Compound	Space group	Functional	Result
Ca5 La1 N4	C2/m, monoclinic	r²SCAN	ΔE$_{f}$ -0.98 eV atom⁻¹
SnSi3	P3m1	r²SCAN	density of electronic states g(E) within roughly 0.4 eV on either side of the Fermi level 0.078 states/eV per atom